Calculated properties

SrPt2CuSi2 (space group #164) by DFT (r2SCAN) => bulk modulus 112 GPa
BiH4Cl (space group #11) by hybrid DFT (HSE06) => calculated min. direct gap 0.84 eV, calculated SOC-corrected band gap 0.00 eV